Calculated properties

[SevenNet-0 (machine-learned potential)] AgAu3O4 (P1): B0 = 40 GPa
[PBEsol] MnPt3Ni4 (P4/mmm) (remark: not the ground state): B0 = 214 GPa
[PBEsol] ZnSnSe3 (R-3): B0 = 32 GPa
[rev-vdW-DF2] calcium astatide (CaAt2) (P-3m1): B0 = 13 GPa
[PBEsol] SrNi2Ga2 (P4/nmm): B0 = 88 GPa
[PBEsol+SOC] LaAgZn2 (Fm-3m): B0 = 74 GPa
[HSE12s] MnPtCoAl (F-43m): B0 = 124 GPa
[PET-OMat-S (machine-learned potential)] InAl4N2As3 (R3m): B0 = 80 GPa
[MACE-MPA-0 (machine-learned potential)] Mg2CuAlTe4 (I-42m): B0 = 43 GPa
[PET-OMat-S (machine-learned potential)] Pt3Co4Ge4 (P3m1): B0 = 151 GPa
[MACE-MPA-0 (machine-learned potential)] CdHg3MgSe5 (C222): B0 = 39 GPa
[SevenNet-0 (machine-learned potential)] BaAu3Ni2 (P6/mmm): B0 = 114 GPa
[rev-vdW-DF2] magnesium telluride (MgTe) (R-3m): B0 = 19 GPa
[MACE-MPA-0+D3(BJ) (machine-learned potential)] Zn2CdTe3 (Cmc21): B0 = 49 GPa
[PET-OMAD-S (machine-learned potential)] Ba3PtPd8 (R-3m): B0 = 99 GPa
[SevenNet-l3i5 (machine-learned potential)] Cd5Hg2S7 (R3m): B0 = 52 GPa